First-principles data

## HfNb₅C₄ (P-1), neutral Nb self-interstitial (Nbᵢ), supercell of 30 atoms
DFT (PBEsol) results
remark: doubtful: it relaxed to a cell whose proportions differ from the given one's by over 8%
density of states N(E) averaged over approximately E_F ± 0.4 eV: 0.415 states/eV per atom

## La₄Pt₂Pd₆Al₇Ni (C2), closely spaced dopants
DFT (PBEsol) results
density of states N(E) averaged over approximately E_F ± 0.4 eV: 0.707 states/eV per atom
pair interaction energy (negative = attractive): -0.062 eV

## NbW₂Cu₂Al₄ (C2/m)
r2SCAN meta-GGA results
density of states N(E) averaged over approximately E_F ± 0.4 eV: 0.649 states/eV per atom

## Ca₂Mg₃Zn (P6₃/mmc), neutral missing Mg atom (v_Mg), supercell of 36 atoms
DFT (PBEsol) results
density of states N(E) averaged over approximately E_F ± 0.4 eV: 0.613 states/eV per atom

## Mg7Au (Fm-3m), Li substituting for Mg (next to 12 Mg), 1 in 56
DFT (PBEsol) results
remark: doubtful
density of states N(E) averaged over approximately E_F ± 0.4 eV: 0.480 states/eV per atom

## CaVB₄ (P6/mmm)
vdW-DF-C09 results
density of states N(E) averaged over approximately E_F ± 0.4 eV: 0.335 states/eV per atom

## HfZrS₂Te₂, Bi incorporated on the Te sublattice (Bi_Te) (next to 2 Hf and 1 Zr) in a sheet, 12.5% Bi doping
DFT (PBEsol) results
density of states N(E) averaged over approximately E_F ± 0.4 eV: 0.305 states/eV per atom

## Sr₃RhIn₃Sn₂ (P31m), neutral missing Sr atom (v_Sr), supercell of 27 atoms
r²SCAN+SOC results
remark: doubtful: the average over energy may be far from the value at the Fermi level itself, and can even change the other way
density of states N(E) averaged over approximately E_F ± 0.4 eV: 0.543 states/eV per atom

## Mo₂RhPt (P4/mmm), neutral B interstitial defect (Bᵢ), supercell of 32 atoms
HSE06 hybrid DFT results
density of states N(E) averaged over approximately E_F ± 0.4 eV: 0.515 states/eV per atom

## La₂Pd₃TiGe₄ (C222)
BEEF-vdW results
density of states N(E) averaged over approximately E_F ± 0.4 eV: 0.527 states/eV per atom

## NbCo₄Al₅ (P4/mmm), neutral Co on the Al site (Co_Al) (site 1 of 3), supercell of 40 atoms
DFT (PBEsol) results
density of states N(E) averaged over approximately E_F ± 0.4 eV: 0.601 states/eV per atom
spin polarization P close to the Fermi level: -11.01 %
total magnetization of the cell: 3.577 Bohr magnetons
largest single-site spin moment (m_max): 1.666 Bohr magnetons

## SrRuGe₃ (I4mm), Cu incorporated on the Ru sublattice (Cu_Ru), on 1 of 5 sublattice sites
optB88-vdW results
density of states N(E) averaged over approximately E_F ± 0.4 eV: 0.461 states/eV per atom